The (010) surface of Ru3Co2Ni2 (space group Cm) (5.1 Å film) was studied in HISS (remark: doubtful: the run may have ended in a false, metastable or unconverged electronic or spin state), where its vacuum work function equals 4.1 eV.
Within DFT (r2SCAN), the (110) surface of Sc3CoZn2 (space group P4/mmm) (4.5 Å film) (remark: doubtful) is found to have a vacuum work function of 3.7 eV.
BaPd$_{4}$Ge$_{4}$ (space group I4/m, tetragonal) was studied in hybrid DFT (HSE06), where its density of states within about 0.2 eV of the Fermi energy equals 0.235 states/eV per atom.
Within DFT (r2SCAN), a neutral cobalt antisite on the iron site (next to 8 Fe) in Fe$_{6}$CoNi (space group R$\bar{3}$m, rhombohedral) (32-atom cell) is found to have a density of states within about 0.4 eV of the Fermi energy of 0.493 states/eV per atom, a spin polarization P close to the Fermi level of -41.97 %, a net μ$_{spin}$ per cell of 76.36 Bohr magnetons and a maximum site-projected spin moment of 3.035 Bohr magnetons.
Within hybrid DFT (HSE06), the (001) ZrTa$_{8}$Nb$_{2}$ surface (space group C2/m, monoclinic) (14.3 Å film) is found to have a vacuum work function of 3.8 eV.
ordered Mg$_{0.4}$Cd$_{0.6}$S$_{0.4}$Se$_{0.6}$ (space group Cm, monoclinic) was studied in HISS, where its electron band mass equals 0.19 m_0.
Within hybrid DFT (HSE06), a ruthenium substitutional on iridium (next to 6 Ir, 4 Mg and 4 Zr) in MgZr$_{2}$Ir$_{3}$ (space group P4/mmm, tetragonal) (1 in 12) is found to have a substitution energy of 0.2 eV.
An arsenic substitutional on silicon in Sc$_{3}$PdAl$_{3}$Si$_{2}$ (space group P31m, trigonal) (1 in 6) was studied in hybrid DFT (HSE06) (remark: doubtful: the average over energy may be far from the value at the Fermi level itself, and can even change the other way), where its density of states within about 0.4 eV of the Fermi energy equals 0.341 states/eV per atom.